DFT results

| Crystal | Symmetry | System | Method | Result | expt. |
|---|---|---|---|---|---|
| LaAu3Ge2 | C2/m | - | DFT (r2SCAN) | density 11.65 g/cm³; energy above competing phases 15 meV/atom; cohesive energy 4.19 eV/atom; states at Fermi level 0.28 per eV per atom | - |
| LaZrRh | No. 129 | - | r2SCAN+rVV10 | density 7.55 g/cm³; energy above competing phases -11 meV/atom; cohesive energy 5.95 eV/atom; states at Fermi level 0.95 per eV per atom | - |
| NbNi4As2 | No. 136 | - | DFT (r2SCAN) | density 8.93 g/cm³; energy above competing phases 24 meV/atom; cohesive energy 4.74 eV/atom; states at Fermi level 0.74 per eV per atom | - |
| Pb2MgO3 | No. 62 | - | DFT (r2SCAN) | density 7.90 g/cm³; energy above competing phases 91 meV/atom; cohesive energy 4.36 eV/atom | - |
| Sc2NiSi3 | No. 38 | - | DFT (r2SCAN) | density 4.01 g/cm³; cohesive energy 4.85 eV/atom; states at Fermi level 0.782 per eV per atom | - |
| Cu2Ga2TeS3 | C2 | - | r2SCAN+rVV10 | density 5.01 g/cm³; energy above competing phases 41 meV/atom; cohesive energy 3.82 eV/atom | - |
| VGe | P213 | - | DFT (r2SCAN) | density 7.23 g/cm³; energy above competing phases 75 meV/atom; cohesive energy 4.54 eV/atom; states at Fermi level 0.46 per eV per atom | - |
| PbGe3Se4 | No. 6 | - | r2SCAN+rVV10 | density 6.21 g/cm³; energy above competing phases 45 meV/atom; cohesive energy 3.57 eV/atom | - |
| CuMg2AlSe4 | No. 121 | - | DFT (r2SCAN) | density 3.95 g/cm³; energy above competing phases 18 meV/atom; cohesive energy 3.72 eV/atom | - |
| ordered ZnSn0.5Si0.5N2 | No. 31 | - | r2SCAN+rVV10 | density 5.95 g/cm³; energy above competing phases 19 meV/atom; cohesive energy 4.42 eV/atom | - |
| NbMnPd6 | No. 123 | - | DFT (r2SCAN) | density 10.77 g/cm³; energy above competing phases 48 meV/atom; cohesive energy 4.68 eV/atom; states at Fermi level 0.26 per eV per atom | - |
| CaGd2Ni2Sn7 | No. 65 | - | DFT (r2SCAN) | density 7.69 g/cm³; energy above competing phases 47 meV/atom; cohesive energy 4.00 eV/atom; states at Fermi level 0.42 per eV per atom | - |
| Ga2S3 (gallium(III) sulfide) | No. 166 | - | r2SCAN+D4 | density 4.14 g/cm³; energy above competing phases 150 meV/atom | Ga2S3 (α): density 3.65 g/cm³ |
| InVO2 | C2/m | - | DFT (r2SCAN) | density 6.32 g/cm³; energy above competing phases 49 meV/atom; cohesive energy 5.18 eV/atom; states at Fermi level 0.32 per eV per atom | - |
| fcc Nd | Fm-3m | - | DFT (r2SCAN) | density 6.75 g/cm³; energy above competing phases 12 meV/atom; states at Fermi level 1.32 per eV per atom | Nd (double hexagonal close packed, P63/mmc): density 6.9 g/cm³ (pycnometry) |
| Cd4BeTe5 | I-4 | - | r2SCAN+rVV10 | density 5.75 g/cm³; energy above competing phases 11 meV/atom; cohesive energy 2.67 eV/atom | - |
| Cu2ZnSiS4 | Pmn21 | - | r2SCAN+rVV10 | density 4.09 g/cm³; energy above competing phases -17 meV/atom; cohesive energy 4.05 eV/atom | density 3.968 g/cm³ (wurtz-stannite, 300 K, X-ray) |
| Lu31YO32(O2)16 | No. 8 | - | DFT (r2SCAN) | density 9.32 g/cm³; energy above competing phases 24 meV/atom; cohesive energy 6.53 eV/atom | - |
| Ti5B6 | Cmmm | - | DFT (r2SCAN) | density 4.59 g/cm³; energy above competing phases 3 meV/atom; cohesive energy 6.46 eV/atom; states at Fermi level 0.36 per eV per atom | - |
| PtSbP | Pbca | no spin | r2SCAN+rVV10 | density 9.95 g/cm³; cohesive energy 4.71 eV/atom | - |
| LiNbO3-type zinc metastannate | - | - | DFT (r2SCAN) | density 6.84 g/cm³; energy above competing phases 32 meV/atom; cohesive energy 4.36 eV/atom | - |
| BaCuSeF | P4/nmm | - | DFT (r2SCAN) | density 6.08 g/cm³; energy above competing phases -26 meV/atom; cohesive energy 4.58 eV/atom | - |
| Zr6As2O | No. 12 | - | DFT (PBEsol) | density 7.32 g/cm³; energy above competing phases 26 meV/atom; states at Fermi level 0.59 per eV per atom | - |
| InGe26Te27 | No. 225 | ISPIN = 1 | HSEsol | density 6.45 g/cm³ | - |